Co in P63/mmc, cleavage through a sheet of interstitial H in the (0001) plane, 38.25 H per nm² or 2 per primitive cell of the plane, neutral cell, cut between atomic planes 1.98 Å apart by DFT-PBEsol (remark: not checked against measurements) -> change in unrelaxed cleavage energy per H atom with respect to the pristine crystal -0.22 eV, maximum traction under rigid separation 33.4 GPa, relative change in maximum cleavage stress compared with the pristine crystal -8.2 %
InP in F-43m, cleavage through a sheet of interstitial H in the (110) plane, 4.05 H per nm² or 1 per primitive cell of the plane, neutral cell, cut between atomic planes 2.09 Å apart, with In and P outermost on both sides by r2SCAN+rVV10 on r2SCAN geometries (remark: not checked against measurements) -> change in unrelaxed cleavage energy per H atom with respect to the pristine crystal -1.01 eV, ideal cleavage strength (rigid separation, estimated at the opening where the r2SCAN stress peaks) 12.2 GPa, relative shift of the maximum traction from the pure-crystal value, estimated at the opening of maximum traction in r2SCAN -19.1 %